DFT results

r²SCAN run on rhombohedral Ir2Cu2Ni (R-3m) finished: lowest zone-center optical phonon frequency (negative if imaginary) = 68.64 cm-1
GGA-PBEsol run on rhombohedral RbCa2O6At (R-3) (remark: without LO-TO splitting) finished: top zone-centre optical mode = 661 cm-1